Computed values

At the r²SCAN level, tetragonal Ti4ScC4O (space group I4/m) shows a shear modulus of elasticity of 188 GPa and a Young's modulus (Y) of 445 GPa.